DFT results

DFT (r2SCAN) run on RbTl2GaF6 [P21/c] finished: computed band gap = 5.01 eV
hybrid DFT (HSE06) run on ScIr2SiB [I4mm] finished: computed band gap = 0.00 eV
hybrid DFT (HSE06) run on Fr2K4Fe2O5 [C2/m] finished: computed band gap = 2.62 eV
hybrid DFT (HSE06) run on BaNiScS3 [P-1] finished: computed band gap = 1.35 eV
hybrid DFT (HSE06) run on LiMn(PO4)2 [P-1] finished: computed band gap = 2.20 eV
hybrid DFT (HSE06) run on C11H15N3O6 [P-1] finished: computed band gap = 2.66 eV
hybrid DFT (HSE06) run on KTP-type silver titanyl phosphate finished: computed band gap = 4.15 eV
DFT (r2SCAN) run on BaAg2O2 [I4_1/amd] finished: computed band gap = 2.17 eV
hybrid DFT (HSE06) run on LiCa2ScSe4 [P2/m] finished: computed band gap = 1.81 eV
r2SCAN+rVV10 run on Bi2Te3 [Pnma] finished: computed band gap = 0.71 eV [experiment: Bi2Te3 (tellurobismuthite, R-3m): band gap = 0.15 eV]
r2SCAN+rVV10 run on PbNpBr6 [R-3] finished: computed band gap = 1.42 eV
hybrid DFT (HSE06) run on Cr4GeS8 [F-43m] finished: computed band gap = 0.84 eV